Q: What does PBEsol give for substitutional Au on the Rh site (Au(Rh)) (site 4 of 4) in Pt4 Rh7 Ru1 (space group P-3m1) (14.3% Au)?
A: The electronic density of states near the Fermi level (within about 0.4 eV) is 1.351 states/eV per atom.

Task: estimate the r2SCAN result for a thin film exposing the (100) face of Sc5 Se4 Si1 (about 9 Å thick ({310} on the underlying cubic axes), with S for the outermost Se).
Answer: calculated band gap Eg 0.0 eV

Task: estimate the r²SCANh result for substitutional Hf on the La site (Hf(La)) (site 2 of 2) in La2 O9 W2 (space group P-1) (1 in 4).
Answer: calculated widest gap in the density of states around EF 3.258 eV, calculated energy of the lowest unoccupied state relative to the highest occupied state 1.216 eV, total spin moment ms of the cell 1 μ_B and highest spin moment of any atom 0.660 μ_B

Task: estimate the r²SCAN+SOC result for the (100) face of Pd1 Zn8 (space group I4/mmm) (8.1 Å film) (remark: doubtful).
Answer: electronic density of states near the Fermi level (within about 0.2 eV) 0.358 states/eV per atom

Task: estimate the r²SCAN+rVV10 result for substitutional Ge on the Cr site (Ge(Cr)) in Cr1 Ir3 (space group Pm-3m) (1 in 8) (remark: doubtful).
Answer: total spin moment ms of the cell 9.026 μ_B

Q: What does r2SCAN give for S1 Sc4 (space group R-3m)?
A: The electronic density of states near the Fermi level (within about 0.2 eV) is 1.237 states/eV per atom.

Q: What does PBEsol give for Nb2 O8 Ti1 V1 (space group Cmmm)?
A: The electronic density of states near the Fermi level (within about 0.4 eV) is 0.457 states/eV per atom, the spin polarisation near the Fermi level is 55.17 %, the Hill shear modulus is 98.10 GPa, the E_VRH is 257.5 GPa, the highest spin moment of any atom is 1.430 μ_B and the ν (Hill average) is 0.312.

Q: What does r2SCAN give for the (100) face of Cr1 Ir2 Rh1 (space group I-4m2) (7.5 Å film)?
A: The net magnetization is 0.6 μ_B/atom.

Q: What does v2-sregTM give for a neutral H interstitial defect (H(i)) in Nb1 V2 (space group Fd-3m) (24-atom cell)?
A: The electronic density of states near the Fermi level (within about 0.4 eV) is 1.213 states/eV per atom.

Task: estimate the r2SCAN result for the (110) face of Nb5 V1 (space group C2/m) (6.1 Å film).
Answer: surface energy per unit area 2.5 J/m2

Task: estimate the SevenNet-l3i5 (machine-learned potential) result for Fe5Al8 (space group I-43m).
Answer: E_form -0.3 eV/atom

Q: What does LDA give for Co7 Li1 Mn4 Si4 (space group Fd-3m) (far pair)?
A: The electronic density of states near the Fermi level (within about 0.4 eV) is 0.489 states/eV per atom, the spin polarisation near the Fermi level is 34.46 %, the total spin moment ms of the cell is 35.96 μ_B and the highest spin moment of any atom is 2.953 μ_B.

Q: What does MACE-MPA-0 (machine-learned potential) give for the (100) face of K1 Ni2 P2 Sb2 (space group Immm) (12.6 Å film)?
A: The surface energy per unit area is 0.6 J/m2.

Task: estimate the MACE-MPA-0 (machine-learned potential) result for Nb substituting for Ru in Ru2Al3 (space group I4/mmm) (1 in 10).
Answer: energy of substitution 1.6 eV

Q: What does HSE06 give for the neutral C self-interstitial (C(i)) in C1 Hf6 N2 (space group P-31m) (27-atom cell)?
A: The electronic density of states near the Fermi level (within about 0.4 eV) is 0.407 states/eV per atom.

Task: estimate the HSE06 result for the (10-11) face of Cr1 Ta12 (space group R-3m) (13.8 Å film).
Answer: workfunction 4.2 eV